cesium chromium trichloride in Cc, no. 9
functional: r2SCAN+U
net spin moment: 0.0 μ_B/atom

AgCuSe2O6 in P2_1/c, no. 14
functional: r2SCAN meta-GGA
net spin moment: 0.2 μ_B/atom

NaGeIrO5 in C2/c, no. 15
functional: r2SCAN+rVV10
net spin moment: 0.2 μ_B/atom

CsNb3O6 in P-62m
functional: r2SCAN meta-GGA
net spin moment: 0.1 μ_B/atom

LiLuF4 in I41/a
functional: HSE06 hybrid DFT
net spin moment: 0.0 μ_B/atom

strontium ferrate(VI) in I4_1/amd, no. 141
functional: r2SCAN+U
net spin moment: 0.0 μ_B/atom

ordered In0.5Ga0.5Se in R3m, no. 160
functional: r2SCAN+rVV10
net spin moment: 0.0 μ_B/atom

BeCo2Ta in Fm-3m, no. 225
functional: r2SCAN meta-GGA
net spin moment: 0.0 μ_B/atom